c-SrTiO₃:Hf (Pm-3m) with Hf_Ti on 6.25% of Ti sites, 1.0×10²¹ cm⁻³, without spin-orbit coupling, periodic arrangement of neutral dopant atoms, undoped bulk r2SCAN cell dimensions; r2SCAN (remark: not checked against measurements; forms that distort the whole host were lower); dopant scattering potential for electrons (rms matrix element times cell volume, between states 0.80 Å⁻¹ apart and 0.09 eV from the band edge): 73 eV Å³
indium-doped α-Ga₂O₃ (R-3c), 3.12% Ga-site substitution, 1.3×10²¹ cm⁻³, without spin-orbit coupling, periodic arrangement of neutral dopant atoms, undoped bulk r2SCAN cell dimensions; r2SCAN (remark: not checked against measurements); dopant scattering potential for electrons (rms matrix element times cell volume, between states 0.70 Å⁻¹ apart and 1.31 eV from the band edge): 11 eV Å³
2H-MoTe2 (P63/mmc) with S on 1% of the Te sites (2.6×10²⁰ cm⁻³), bulk layered crystal, periodic array of neutral dopants, at the undoped r2SCAN+rVV10 lattice, no spin-orbit coupling; r²SCAN on r²SCAN+rVV10 geometries (remark: not checked against measurements); dopant scattering potential for electrons (rms matrix element times cell volume, between states 0.71 Å⁻¹ apart and 0.00 eV from the band edge): 18 eV Å³